Computed values

Calculations on orthorhombic IrRh$_{4}$Ca$_{2}$B$_{4}$ in #69 with DFT (r2SCAN) yield an Im ε$_{inter}$ at ħω = 0.5 eV of 21, an Im ε$_{inter}$ at ħω = 0.75 eV of 17, an Im ε$_{inter}$ at ħω = 1 eV of 17, an Im ε$_{inter}$ at ħω = 1.25 eV of 23, an Im ε$_{inter}$ at ħω = 1.5 eV of 27 and an Im ε$_{inter}$ at ħω = 2 eV of 20.
Calculations on orthorhombic ZnIr$_{5}$Mg$_{6}$ in #65 with DFT (r2SCAN) yield an Ir 5d PDOS per atom integrated over occupied states of 8.6, a centroid of the occupied Ir 5d PDOS (E$_{F}$ = 0) of -1.99 eV, a Zn 3d PDOS per atom integrated over occupied states of 10 and a centroid of the occupied Zn 3d PDOS (E$_{F}$ = 0) of -7.43 eV.
Calculations on orthorhombic Sn$_{3}$PtSr$_{2}$ in #69 with DFT (r2SCAN) yield a reflectance at 450 nm of 42 %, a reflectance at 550 nm of 46 %, a reflectance at 633 nm of 48 % and a reflectance at 650 nm of 48 %.
Calculations on the 193Ir Mössbauer spectrum of hexagonal Ir$_{3}$CeSi$_{2}$ in #191 with DFT (r2SCAN) yield an Ir Mössbauer shift δ (w.r.t. Ir metal) of -0.05 mm/s.
With r2SCAN+rVV10, we obtain for rhombohedral CdBaAsI in #166 an n-type DOS effective mass of 0.43 m_e, a conduction-band effective DOS at 300 K of 7e+18 per cm³, an energy separation between the two lowest conduction bands of 0.56 eV, a hole effective mass of 1.1 m_e, a m$_{dh}$* of 2.1 m_e and an effective valence band density of states (300 K) of 7.8e+19 per cm³.
With DFT (r2SCAN), we obtain for SrEuCu2Sn4 in Amm2 a Eu quadrupolar coupling constant C$_{Q}$ (absolute value) of 87.2 MHz and a highest nuclear quadrupole resonance frequency of europium of 24.0 MHz.
With DFT (r2SCAN), we obtain for cubic IrMn$_{3}$Si in #198 a ΔE$_{f}$ of -0.48 eV per atom.
Calculations on monoclinic Sn$_{2}$PtSr$_{2}$ in #12 with DFT (r2SCAN) yield a bare conduction-electron plasma energy E$_{p}$ of 3.09 eV, a minimum Drude plasma frequency over polarization directions of 2.09 eV, a ħω of the lowest plasmon of 11.61 eV, a fraction of incident sunlight absorbed by an opaque specimen of 53 %, a daylight transmittance of a 10 nm film of 33 % and a width of the energy range where the principal components of Re ε differ in sign of 0.00 eV.
With DFT (r2SCAN), we obtain for tetragonal GaAgSrGe$_{2}$ in #119 an Ag 4d PDOS per atom integrated over occupied states of 9.8, a centroid of the occupied Ag 4d PDOS (E$_{F}$ = 0) of -5.48 eV, a Ga 4s PDOS per atom integrated over occupied states of 1.3, a centroid of the occupied Ga 4s PDOS (E$_{F}$ = 0) of -6.55 eV, a Ga 4p PDOS per atom integrated over occupied states of 2.1 and a centroid of the occupied Ga 4p PDOS (E$_{F}$ = 0) of -4.34 eV.
With DFT (r2SCAN), we obtain for tetragonal Sn$_{2}$CuPtLa in #129 an Im ε$_{inter}$ at ħω = 3 eV of 11 and an Im ε$_{inter}$ at ħω = 5 eV of 7.8.
Calculations on monoclinic MnMgTl$_{2}$Cl$_{6}$ in #14 with r2SCAN+U+rVV10 yield a zz component of the Mn electric-field-gradient tensor in its principal axis system of 0.25 ×10²¹ V/m², an electric field gradient asymmetry η at the manganese nucleus of 0.29, a Mn quadrupolar coupling constant C$_{Q}$ (absolute value) of 2.02 MHz and a highest nuclear quadrupole resonance frequency of manganese of 0.597 MHz.
Calculations on NbMnRuSi in F-43m with DFT (r2SCAN) yield a net spin moment of 0.00 Bohr magnetons per atom.